Simulation summary

| Crystal | Symmetry | Theory | ε1 at 633 nm | Imaginary part of the dielectric function at 633 nm |
|---|---|---|---|---|
| SrCu₃Ge₂ | C2/m | r2SCAN meta-GGA | -3.6 | 14 |